Simulation summary

compound	space group	case	theory	remark	result
tetragonal LaOCl(0 0 1) surface	P4/nmm, #129	Cl termination above La, from the bulk band edges	DFT-HSE06	-	EA 2.38 eV
rhombohedral YOF	R-3m, #166	interstitial Ta atom	DD-RSH-CAM	further charges may be stable	transition level ε(+5/+3) measured from the VBM 3.73 eV; transition level ε(+5/+3) measured down from the CBM 4.80 eV; transition level ε(+3/+2) measured from the VBM 4.98 eV; transition level ε(+3/+2) measured down from the CBM 3.56 eV; transition level ε(+2/+1) measured from the VBM 5.36 eV; transition level ε(+2/+1) measured down from the CBM 3.18 eV
GeO	Pca21	O vacancy	r2SCAN+rVV10 with HSE06 band edges	further charges may be stable	no-phonon line energy for hole trapping by the defect in charge state -2 1.64 eV; lattice relaxation energy for hole capture by the -2 charge state 0.52 eV; average phonon energy for hole capture in charge state -2 32 meV; classical hole capture barrier (q = -2) 0.60 eV; PL peak position for radiative hole capture by the -2 charge state 1.12 eV; emission FWHM at 300 K for hole capture in charge state -2 0.41 eV
Ti3SeBr7	P3, #143	-	DFT-HSE06	-	calculated monolayer bandgap Eg 2.35 eV
Ba4Ir2O9	P-3m1	(0001) surface, ending in Ba over BaO3	DFT-r2SCAN	-	electron work function 2.02 eV
Zn2SrBa2Ge2(0001) surface	R-3m, #166	Ba termination above ZnGe	r2SCAN+rVV10	-	E_cleav 51.3 meV/Å^2; half the trace of the surface stress tensor (tensile positive) 0.1 N/m
RuNiSc(0 1 1) surface	Imma, #74	half a plane of Sc termination above Ru	DFT-r2SCAN	-	electron work function 3.84 eV
In2Ba3O5Cl2(0 0 1) surface	I4/mmm, #139	Cl termination above Ba, from the bulk band edges	DFT-r2SCAN	-	EA 3.45 eV
InBr3	R-3, #148	Br vacancy	DFT-HSE06	-	transition level ε(+1/−1) measured from the VBM 2.88 eV; transition level ε(+1/−1) measured down from the CBM 0.93 eV
alpha-Al2O3	R-3c	C on O's site next to interstitial Cu	DFT-HSE06	C_O–Cu_i(+8) may not be converged; C_O(+6) may not be converged; a level of C_O–Cu_i may be missing	pairing energy for EF at the VBM (isolated defects minus complex) -3.84 eV
SbOF3	P-1, #2	O on the F site, site 2i at 0.23 0.56 0.52, in equilibrium with the phases into which the crystal would decompose	r2SCAN+rVV10 with HSE06 band edges	further charges may be stable	formation energy E_f of the defect with charge 0 for a Fermi level at the top of the valence band 1.41 eV; formation energy E_f of the defect with charge -1 for a Fermi level at the top of the valence band 3.70 eV
Cu2BiLaO2Se2	P4mm, #99	La vacancy, in the growth that favours it most	r2SCAN with HSE06 band edges	-	formation energy E_f of the defect with charge 0 for a Fermi level at the top of the valence band 2.58 eV; formation energy E_f of the defect with charge -1 for a Fermi level at the top of the valence band 2.59 eV; formation energy E_f of the defect with charge -2 for a Fermi level at the top of the valence band 2.63 eV; formation energy E_f of the defect with charge -3 for a Fermi level at the top of the valence band 2.72 eV
Rb4Th2P6Se18	P-1, #2	As substitutional on Se, site 2i at 0.11 0.27 0.83	r2SCAN+rVV10 with HSE06 band edges	-	unpaired electron number in the q = +1 state 0.00; unpaired electron number in the q = 0 state 1; unpaired electron number in the q = -1 state 0.00
CuDy2Ge6(1 0 0) surface	Amm2, #38	Dy2Ge2 termination above CuGe4	DFT-r2SCAN	-	electron work function 3.74 eV
Mo4Y2O15	P21/c, #14	interstitial H atom, in the growth that favours it most	r2SCAN with HSE06 band edges	further charges may be stable	formation energy E_f of the defect with charge +1 for a Fermi level at the top of the valence band -2.44 eV; formation energy E_f of the defect with charge 0 for a Fermi level at the top of the valence band 0.50 eV; formation energy E_f of the defect with charge -1 for a Fermi level at the top of the valence band 5.90 eV
PbTiO3	C2/c	interstitial Pb	DFT-HSE06	-	transition level ε(+1/0) measured from the VBM 2.83 eV; transition level ε(+1/0) measured down from the CBM 1.03 eV; transition level ε(0/−2) measured from the VBM 3.20 eV; transition level ε(0/−2) measured down from the CBM 0.66 eV
CuBiSF2(1 0 0) surface	Cmcm, #63	CuBiSF2 termination above CuBiSF2, from the bulk band edges	DFT-r2SCAN	-	EA 3.81 eV
orthorhombic Ni2Si(0 0 1) surface	-	Ni termination above Si	DFT-r2SCAN	-	shift of the outer Ni atoms toward the vacuum, relative to the slab midplane -0.17 Å
ScMgAu2Si2	P-6m2	(0001) surface, ending in Au over Si	DFT-r2SCAN	-	electron work function 4.72 eV
In3SeS3(1 1 0) surface	I-43m, #217	half a plane of In2Se2S2 termination above In3SeS3	DFT-r2SCAN	-	surface energy per unit area 0.26 J m⁻²
δ′-SrSiO3	P21/c, #14	Cl substitutional on O, site 4e at 0.4 0.63 0.55, in the growth that favours it most	r2SCAN with HSE06 band edges	-	formation energy E_f of the defect with charge +1 for a Fermi level at the top of the valence band -1.46 eV; formation energy E_f of the defect with charge -1 for a Fermi level at the top of the valence band 9.13 eV
pyrochlore Ti2Tm2O7	-	Tm on the Ti site, in the growth that favours it most	r2SCAN with HSE06 band edges	further charges may be stable	defect formation enthalpy with the Fermi energy at midgap 1.10 eV
C20H10F2N2O2	P-1, #2	self-trapped hole (STH)	r2SCAN+rVV10	-	self-trapping energy 0.28 eV; level position above the VBM 0.62 eV; distortion energy E_dist 0.34 eV
InSiS3	P-31m	In and Si on each other's sites, charge: 0	r2SCAN+rVV10	-	site-exchange energy for two neighboring atoms 2.90 eV
Al2SrSe4	Cccm, #66	Si substitutional on Al	r2SCAN+rVV10 with HSE06 band edges	further charges may be stable	no-phonon line energy for hole trapping by the defect in charge state 0 2.83 eV; lattice relaxation energy for hole capture by the 0 charge state 0.75 eV; average phonon energy for hole capture in charge state 0 22 meV; HR factor S, lower limit (h⁺ capture, charge state 0) 33.6; classical hole capture barrier (q = 0) 1.45 eV; PL peak position for radiative hole capture by the 0 charge state 2.08 eV
NaHSeO4(1 0 -2) surface	P21/c, #14	half a plane of O termination above H, from the bulk band edges	DFT-r2SCAN	-	EA 3.89 eV
monoclinic ZrO2	P21/c, #14	Sr substitutional on Zr adjacent to an interstitial F atom	DFT-HSE06	Sr_Zr–F_i can rearrange into a lower defect	total magnetic moment in charge state -3 0 μ_B
MnNa6O4(10-10) surface	P63mc, #186	Na termination above 2 Na	r2SCAN+U	-	surface energy per unit area 0.50 J m⁻²
reidite (ZrSiO4)	I41/a	Cl on O's site	r2SCAN with HSE06 band edges	further charges may be stable	unpaired electron number in the q = +1 state 0.00; unpaired electron number in the q = 0 state 1
baddeleyite-type HfO2	-	In substitutional on Hf adjacent to a La substitutional on Hf	PBE0	-	pairing energy for In_Hf^{-1} + La_Hf^{-1} -> (In_Hf–La_Hf)^{-2} (isolated defects minus complex) -0.09 eV
SrGeOSe2(0 0 1) surface	P212121, #19	Se termination above Sr	DFT-r2SCAN	-	filled surface-state level above Ev 0.13 eV; half the trace of the surface stress tensor (tensile positive) 0.3 N/m
SnMgAg2Se4(1 0 3) surface	I-4, #82	Se termination above Mg and, on the other side, Sn termination above Se and Ag	r2SCAN+rVV10	-	average surface energy of the two slab faces 0.58 J m⁻²; mean direction-averaged surface stress (tensile positive) 0.1 N/m